Formula  Case  Functional  Remark  Result
α-quartz silicon dioxide  As at an interstitial site  DD-RSH-CAM  a lower state may be missing; a charge may not be stable; the host's gap may be too wide; this method missed its lab check  trap level E_t − E_v (-1/-2) 9.31 eV; trap depth E_c − E_t (-1/-2) 1.62 eV; trap level E_t − E_v (-2/-3) 9.46 eV; trap depth E_c − E_t (-2/-3) 1.46 eV
amorphous InGaZnO4 of low density (5.24 g/cm³)  O atom (bonded to 2 Ga and 1 Zn; 3.43 Å from the defect) at interstitial H (charge -1; as a hydroxyl; nearest metals Ga at 2.4 Å, Zn at 2.5 Å, Ga at 2.6 Å, Zn at 2.6 Å and Zn at 3.0 Å)  r2SCAN  such values missed their lab check; a learned potential made the glass; metals trap two of the electrons, and in HSE06 such forms are almost never as stable as charge +1; includes a lasting rearrangement of the glass  ¹⁷O QCC (C_Q) -3.97 MHz; η (EFG) 0.59
HCO_ad → CO_ad + H_ad on δ-Ni2Si (100) (Ni-terminated, axes b < a < c)  -  RPBE//rev-vdW-DF2  not checked against measurements  reaction energy for separately adsorbed reactants and products -0.96 eV
hydroxylated monoclinic HfO2(001), with 7.6 bridging OH per nm²  band of the antisymmetric Hf-O stretch of O bonded to three Hf (mixed with the bend of OH bonded to three Hf; skeletal bend at Hf bonded to six O; the highest in wavenumber of 3 such; one mode per cell) at the reacting site after the step O-H* + HfCl4 → O-HfCl3* + HCl, 1.1 nm² cell  PBEsol  not checked against measurements; the product may have lower forms  out-of-plane IR intensity per cell 78 km/mol